First-principles data

compound, symmetry, case, theory, vacuum work function [eV]
HgTlZn10, "I41/amd, No. 141", (110) facet, DFT-PBEsol, 4.16
C3Mo4, "C2/m, No. 12", (101) facet, DFT (LDA), 4.70
Ta2NbB2, Cmmm, (310) surface, DFT-r2SCAN, 4.45
B4NiSm, "Pbam, No. 55", "(011) facet, non-spin-polarized", DFT-r2SCAN, 3.89
SnTi3, "Cmcm, No. 63", (221) facet, DFT-r2SCAN, 4.09
S3Sc5Si2, "C2/m, No. 12", (010) facet, DFT-r2SCAN, 3.71
NbTc2W, "Fm-3m, No. 225", (331) facet, DFT-r2SCAN, 4.23
Ta3Tc, "P4/mmm, No. 123", (101) facet, DFT-r2SCAN, 4.10
NdBiTe, P4/nmm, (110) surface, r2SCAN+rVV10, 4.04
Sc6Au5, Immm, (101) surface, DFT-r2SCAN, 3.48
TiRuO4, P21/c, (111) surface, DFT-r2SCAN, 6.03
CaNiC, P42/mmc, (001) surface, DFT-r2SCAN, 1.54
YZr2B6, P6/mmm, (10-12) surface, DFT-r2SCAN, 3.61
AgLi2Mg, "Fm-3m, No. 225", (310) facet, DFT-r2SCAN, 3.31
Na7SBr2, P4/mmm, (103) surface, r2SCAN+rVV10, 2.17
Li2In3Sn3, P-3m1, (0001) surface, DFT-r2SCAN, 3.56